Simulation summary

Al₂SiTe (1 0 0) surface in I4̄2d, #122 | DFT-r2SCAN | surface energy per unit area: 0.80 J m⁻²
ordered Ta₀.₅Nb₀.₅ in Cmmm, #65 | RPBE | adsorption energy of atomic hydrogen at the GGA-RPBE level: -0.87 eV | E_ads of OH (RPBE): -1.558 eV | DFT-RPBE adsorption energy of atomic hydrogen minus that of OH: 0.69 eV